First-principles data

non-crystalline In–Ga–Zn oxide with [In]:[Ga]:[Zn] = 1:3:6, In atom (with a share of the trapped electrons; neighbours O at 2.21, 2.24, 2.36 and 2.37 Å; nearest metal In at 3.07 Å; 2.1 Å from the defect) at an O vacancy holding one H (charge -1; as H on metal; the missing O was bonded to 3 In and 1 Zn; nearest metals In at 2.1 Å, Zn at 2.3 Å, In at 2.4 Å, In at 2.4 Å and In at 3.1 Å)
functional: r2SCAN meta-GGA
remark: not checked against measurements; a learned potential made the glass; it may ionize in a larger cell; metals trap two of the electrons, and in HSE06 such forms are almost never as stable as charge +1; without the cell's charged background, about 0.2 eV higher per unit of positive charge; with the core hole its sign may differ
initial-state In 1s core-level shift (CLS) from the mean In binding energy in the defect-free film: 0.08 eV
initial-state In 1s core-level shift (CLS) from the same atom's binding energy in the pristine structure: -0.20 eV